Calculated properties

compound & symmetry & method & result \\
\hline
tetragonal Ba-Zn-Ga-Al compound Ba2Zn3GaAl4 & P-4m2, #115 & r2SCAN meta-GGA & electronic DOS at the Fermi energy 0.34 per eV per atom \\
monoclinic silver copper plutonium oxide (Ag3Cu2PuO6) & C2/m, #12 & r2SCAN meta-GGA & Cu–O nearest-neighbor distance 1.97 Å; Ag–O nearest-neighbor distance 2.05 Å; Pu–O nearest-neighbor distance 2.08 Å \\
trigonal Rb3VP2O8 & P-3m1, #164 & r2SCAN+U & P–O nearest-neighbor distance 1.52 Å; V–O nearest-neighbor distance 2.03 Å; Rb–O nearest-neighbor distance 2.76 Å \\
orthorhombic Sr-Pt-Zn compound Sr3Pt3Zn2 & Cmcm, #63 & r2SCAN meta-GGA & atomic volume 23.1 Å3/atom \\
orthorhombic perovskite rubidium niobate & - & r2SCAN meta-GGA & hole effective mass along a 1.4 m_0; mh* (∥ c) 2.6 m_0; hole effective mass along the b axis 2.7 m_0 \\
triclinic C12H12ClNO3 & P-1, #2 & r2SCAN+rVV10 & atomic volume 9.6 Å3/atom \\
tetragonal Nb-Ir-Ga-Bi compound Nb2Ir2GaBi & I-42d, #122 & r2SCAN meta-GGA & Nb–Ir nearest-neighbor distance 2.57 Å; Ir–Ga nearest-neighbor distance 2.62 Å; Ir–Bi nearest-neighbor distance 2.72 Å \\
K3Na2SiP3 & Cmce & r2SCAN+rVV10 & Si–P nearest-neighbor distance 2.30 Å; Na–P nearest-neighbor distance 2.78 Å; K–P nearest-neighbor distance 3.21 Å; K–Na nearest-neighbor distance 3.29 Å \\